Q: What does PBEsol+SOC give for Y2AlSi3 (space group Imm2, No. 44)?
A: The density of states within about 0.2 eV of the Fermi level is 0.412 states/eV per atom.

Task: estimate the HSE06 result for C2Si3 (space group Cm, No. 8).
Answer: theoretical band gap 0.0 eV

Task: estimate the PBEsol result for SrAuSn2Si (space group I4mm, No. 107).
Answer: density of states within about 0.2 eV of the Fermi level 0.248 states/eV per atom, shear modulus (Hill average) 24.41 GPa, Young's modulus (Hill average) 65.48 GPa, elastic constant C11 87.67 GPa, elastic constant C12 63.97 GPa and elastic constant C13 52.76 GPa

Task: estimate the DD-r2SCANH result for strontium thioaluminate (space group I422, No. 97) (fixed BaAl2S4 cell).
Answer: theoretical smallest direct gap 5.740 eV

Q: What does PBEsol give for TaW3CN3 (space group P3m1)?
A: The volume is 12 Å³ per atom.

As measured, InS (Pnnm) has a formation enthalpy of -138.1 kJ/mol (298.15 K).
Q: What does rVV10 give for InS (space group Fmm2)?
A: The formation energy is -0.6 eV per atom.

Task: estimate the r²SCAN result for calcium peroxide (space group Immm, No. 71).
Answer: lowest optical phonon at the zone centre (negative if imaginary) 235.3 cm⁻¹, mean lattice thermal conductivity at 300 K 13.83 W/(m K) and mean lattice thermal conductivity at 300 K with a single isotope of each element 13.97 W/(m K)

Task: estimate the HSE06 result for TiRu2In (space group Fm-3m, No. 225).
Answer: density of states within about 0.2 eV of the Fermi level 0.653 states/eV per atom and mean Fermi velocity 3.878 10⁵ m/s

Task: estimate the LDA result for Ba4Se2STe (space group Pmmm).
Answer: volume 35 Å³ per atom

Task: estimate the PET-MAD-S 1.6 (machine-learned potential) result for In3PBi2 (space group P3m1, No. 156) (remark: without LO-TO splitting).
Answer: highest zone-center phonon frequency 286 cm⁻¹

Task: estimate the WC result for CsCl-type RhIn (space group Pm-3m) (+1.6% biaxial strain in the (110) plane).
Answer: density of states within about 0.2 eV of the Fermi level 0.588 states/eV per atom and mean Fermi velocity 4.097 10⁵ m/s

Q: What does r2SCAN+rVV10+SOC give for SrGe4Se2S3 (space group Immm)?
A: The hole mass (harmonic mean over directions) is 0.096 m_e.